Be3BN3 (space group P63/mmc) | DD-RSH-CAM | calculated band gap: 4.9 eV
Fe1 Ge3 (space group No. 2) | r2SCAN | net magnetization: 0.0 μ_B/atom
F6 Hf1 Sr1 (space group No. 225) | HSE06 | calculated band gap: 9.3 eV
Se5 Te1 (space group No. 5) | r2SCAN+rVV10 | bulk modulus B0: 21 GPa
O7 Pb1 Ti3 (space group No. 15) | r2SCAN | mean atomic volume: 12 Å^3/atom
As2 Se6 Zn3 (space group No. 217), Cu replacing Zn (CuZn) | r2SCAN+rVV10, against HSE06's band edges | Cu acceptor level above the valence band maximum: 1.22 eV | ionization energy of the deepest defect level, measured from the nearer band edge: 1.22 eV
(110) Sn4 Ta1 Tc24 surface (space group No. 217) | r2SCAN | E_vac − EF: 4.5 eV
Hg2 Pd6 Sb1 (space group No. 65) | r2SCAN | ρ_calc: 12.29 g/cc | E_compound − E_competing phases: 12 meV per atom | cohesive energy of the solid: 3.42 eV/atom | density of states at the Fermi level: 0.26 per eV per atom
As1 Li1 O6 Te1 (space group No. 163) | r2SCAN | net magnetization: 0.0 μ_B/atom
MgHf15C8N8 (space group P1), (110) surface | LDA | surface energy: 1.9 J/m²
O9 Sc2 Se3 (space group No. 176) | r2SCAN+rVV10 | shear modulus: 15 GPa | Young's modulus: 38 GPa
BiOSe (space group I4/mmm) | r2SCAN+D4 | net magnetization: 0.0 μ_B/atom